DFT results

## trigonal HfZrVO6 (P3m1, no. 156)
GGA-PBE results
average volume per atom: 10.4 A^3/atom

## RhCo4 (R-3m)
GGA-PBEsol results
E_form: 0.08 eV atom⁻¹

## orthorhombic Sr2HfTiO6 (Amm2, no. 38), -0.8% equibiaxial strain in (010)
GGA-PBEsol results
largest Sr–ligand distance in the first coordination shell: 3.058 Å
out-of-plane strain normal to (010): 0.532 %

## Fe3Sb (Pm-3m)
GGA-PBE results
average volume per atom: 14.1 A^3/atom

## triclinic ZrHfTi2O8 (P-1, no. 2)
SevenNet-0 (machine-learned potential) results
E_form: -3.24 eV atom⁻¹

## cubic Mn3Ga (Pm-3n, no. 223)
GGA-PBE results
remark: not the ground state
density: 8.438 g/cc
mean nearest-neighbour distance: 2.326 Å
lattice parameter a: 4.519 Å
average nearest-neighbor distance at the 14-coordinate Mn site: 2.626 Å
expt.: Mn3Ga (tetragonal, I4/mmm): density 7184 kg/m³ (300 K, from X-ray cell)

## KRbSn2I6 (P4/mmm)
PBE+D3(BJ) results
minimum optical phonon frequency ω_min at the Γ point (imaginary modes negative): -58.37 cm-1

## tetragonal Al4As3PO16 (I-4, no. 82), uniaxially strained by -3% along [001]
PET-MAD-S 1.6 (machine-learned potential) results
average volume per atom: 16.1 A^3/atom